Computed values

zinc-blende InP in F-43m, #216, Sb replacing P (SbP), electrically neutral by r2SCAN => isotropic on-site force constant of Sb 10.2 eV/Å²
zinc-blende AlAs in F-43m, #216, Sb replacing Al (SbAl), electrically neutral by r2SCAN => isotropic on-site force constant of Sb 8.3 eV/Å²
cubic diamond (C), substitutional Sb impurity (SbC), q = +1 by PBEsol (remark: from a small supercell, whose images affect the defect strongly) => isotropic on-site force constant of Sb 58.0 eV/Å²
c-BAs, Sb replacing As (SbAs), electrically neutral by HSE06 => isotropic on-site force constant of Sb 21.8 eV/Å²
Ga1 In1 O4 Zn1 in R3m, #160, Sb replacing Ga (SbGa), modeled as ordered, charge state q = +2 by HSE06 (remark: its small supercell probably lowers the symmetry) => minimum principal value of the onsite force-constant tensor Φ<sub>ii</sub> of the antimony atom 42.9 eV/Å², Sb self-force constant in the principal direction of intermediate stiffness 43.2 eV/Å², on-site force constant of Sb along the stiffest direction 43.3 eV/Å²
wurtzite ZnO, Sb replacing Zn (SbZn), q = +3 by r2SCAN => minimum principal value of the onsite force-constant tensor Φ<sub>ii</sub> of the antimony atom 32.8 eV/Å², Sb self-force constant in the principal direction of intermediate stiffness 39.3 eV/Å², on-site force constant of Sb along the stiffest direction 39.3 eV/Å²
β-Si3N4 in P63/m, Sb on Si's site, charge -1, Sb relaxed off the site, like an interstitial beside a vacancy by HSE06 (remark: its small supercell probably lowers the symmetry) => minimum principal value of the onsite force-constant tensor Φ<sub>ii</sub> of the antimony atom 17.0 eV/Å², Sb self-force constant in the principal direction of intermediate stiffness 20.8 eV/Å², on-site force constant of Sb along the stiffest direction 32.0 eV/Å²
zinc-blende BP in F-43m, #216, Sb replacing B (SbB), electrically neutral by r2SCAN (remark: rough, as its electronic state depends on the k-points) => minimum principal value of the onsite force-constant tensor Φ<sub>ii</sub> of the antimony atom 19.7 eV/Å², Sb self-force constant in the principal direction of intermediate stiffness 20.6 eV/Å², on-site force constant of Sb along the stiffest direction 20.6 eV/Å²
zinc-blende GaAs in F-43m, #216, Sb replacing Ga (SbGa), charge state +1, 1 unpaired electron by HSE06 (remark: from a small supercell, whose images affect the defect strongly) => isotropic on-site force constant of Sb 10.0 eV/Å²